Calculated properties

PBEsol predicts that Ni₆Ga₈Al (space group R-3, no. 148) has a bulk modulus B0 of 143 GPa.
r2SCAN gives Ag substituting for Ni in Y5NiPb3 (space group P63/mcm) (1 in 4) a substitutional energy of 0.2 eV.
r2SCAN predicts that neutral V_Zn (site 5 of 6) in Zn₂STe (space group Cm, no. 8) (supercell of 36 atoms) (remark: doubtful: the moment doesn't fit the electron count, so bands are partly filled on this k-mesh) has a total spin magnetic moment of the cell of 0.747 μ_B and a maximum local spin moment of 0.070 μ_B.
PBEsol predicts that Ti_Y in y-Y₂Si₂O₇ (1 of 8 replaced) has a total spin magnetic moment of the cell of 1 μ_B and a maximum local spin moment of 0.749 μ_B.